{"formula": "Zn5SeTe4", "sg": "Imm2", "xc": "DFT (PBEsol)", "volume [Å³ per atom]": 26.7}
{"formula": "Mg3Ca", "sg": "Fm-3m, cubic", "case": "in the unit cell of Mg3La", "xc": "optB88-vdW", "calculated band gap [eV]": 0.00}